DFT results

Within ωB97M-V//r2SCAN+rVV10, an inhibitor layer of 3-hexyne (bound by hexyne + H* → C6H11*) on a-SiO$_2$ (4.1 OH/nm²) (1.45 nm² cell) (remark: r2SCAN+rVV10 missed its lab check on layers' densities and losses; one patch of a glass that a learned potential made; the slab has a lower form; this layer may not form) is found to have a number of molecules per unit area at saturation (until sites run out or further molecules gain over 0.7 eV less than the first) of 3.4 molecules per nm².
A C atom (in C4H8O; bonded to 3 H and C) of reacted butanal (turned into C4H10NO (with NH2 from the slab, on Si)) on β-Si3N4(0001) with 6.0 NH2 and 6.0 NH per nm² (coverage 0.67 per nm²) was studied in r2SCAN ΔSCF on r2SCAN+rVV10 geometries (remark: its lab check passed, but had no case like this; other products may be lower), where its C 1s binding energy (referenced to the vacuum level of the adsorbate-free surface, calibrated to one measured line) equals 289.60 eV.
F interstitial in amorphous InGaZnO$_4$ (at a site where it rests at charge -1 as a fluoride ion, with F bonded to Zn at 1.95 Å, Ga at 2.06 Å, Zn at 2.43 Å, Fermi level at the conduction band minimum, against ½F2) was studied in HISS (remark: a learned potential made the glass; not checked against measurements; one site in one model; includes a lasting rearrangement of the glass), where its formation energy in charge state -1 equals -3.73 eV.
Within RPBE//rev-vdW-DF2, the reaction (CH3)3CNH2* + O* → CH3C(CH2)(CH3)NH2* + OH* on Mo(110) (remark: not checked against measurements) is found to have a reaction energy at infinite separation of the adsorbed species of 0.86 eV.
Within rev-vdW-DF2, Ru(10$\bar{1}$5) slab with a CH$_3$C adsorbate layer (1.35 nm² cell) is found to have an electron work function at a surface coverage of 10.3 nm⁻² of 3.32 eV, a mean Bader partial charge summed over each adsorbate, at 10.3 adsorbates per square nanometer of -0.43 e, an electron work function at a surface coverage of 11.1 nm⁻² of 3.22 eV, a mean Bader partial charge summed over each adsorbate, at 11.1 adsorbates per square nanometer of -0.44 e, an electron work function at a surface coverage of 11.8 nm⁻² of 3.11 eV and a mean Bader partial charge summed over each adsorbate, at 11.8 adsorbates per square nanometer of -0.44 e.
Within HSE06//r2SCAN+rVV10, the reaction OH(surface) + 1/2 F2(g) → F(surface) + 1/2 O2(g) + 1/2 H2(g) on AlN(10-10), with one OH on each top Al and one H on each top N, after replacing 6.5 OH per nm² by F (0.93 nm² cell) (remark: not checked against measurements; the starting surface has a lower form) is found to have a mean energy change of the reaction on going from zero to this coverage of -0.77 eV.
The reaction O-H* + Ru(tmm)(CO)3 → O-Ru(CO)3(tmm·H)* (Ru(tmm)(CO)3 = tricarbonyl(trimethylenemethane)ruthenium) at a full inhibitor layer of butanethiol (bound by BuSH + OH* → C4H9S* + H2O; 3.1 per nm²), less one molecule per cell, on a-Ta$_2$O$_5$ (4.7 OH/nm²) (1.27 nm² cell) was studied in ωB97M-V//r2SCAN+rVV10 (remark: not checked against measurements; one patch of a glass that a learned potential made; the slab has a lower form), where its reaction energy with the products still adsorbed, referenced to the separated reactants equals -1.15 eV.
Bi at the Σ17 (410)[001] symmetric tilt grain boundary in fcc Cu (substituting on the most compressed Cu site, one solute atom per 0.79 nm²) was studied in DFT (r2SCAN) (remark: this method missed its lab check), where its solute segregation energy, referenced to a substitutional site in bulk Cu (negative values favour segregation) equals 0.19 eV.